Simulation summary

compound, case, functional, remark, result
the gas-phase dissociative electron attachment e⁻ + AlMeBr → AlBr + CH3⁻, -, r2SCAN-D4//ωB97X-D3(BJ), not checked against measurements, thermochemical threshold energy at 0 K 1.74 eV
V_O near the a-Al2O3/a-InGaZnO4 interface, "5.1 Å from interface 1 in a-Al2O3, coordinated by 4 Al", hybrid DFT (HSE06), one site in one model; one charge is only metastable; a nearby site is lower; a lower state of another sort isn't counted; a lower structure may be missing; this method missed its lab check; includes rebonding, vertical level above valence band of amorphous InGaZnO4 (charge +1 to +2) 1.21 eV; relaxation energy after the vertical transition (charge +1 to +2) 2.39 eV; mass-weighted displacement ΔQ between the charge states (+2/+1) 7.1 amu^½ Å
HCl adsorbed at the a-SiO2 surface with an F density of 4.1 per nm², 0.69 intact molecules per nm², r2SCAN+rVV10, "one small patch, and a learned potential made the glass; the surface is metastable, as it has a lower form", deformation energy of the surface 0.01 eV; deformation energy of the adsorbate 0.00 eV; interaction energy of the deformed adsorbate and surface -0.29 eV; nonlocal dispersion term of the adsorption energy -0.14 eV; zero-point energy change on adsorption 0.04 eV; highest harmonic wavenumber of the adsorbate 2915 cm-1
bare bixbyite In2O3(111), "reaction In* + GaCl3(g) → [1 Ga in In's place]* + InCl3(g) at a top In atom (originally bonded to 5 O), 1.78 nm² cell", rev-vdW-DF2//r2SCAN+rVV10, not checked against measurements, reaction energy of the conversion 0.15 eV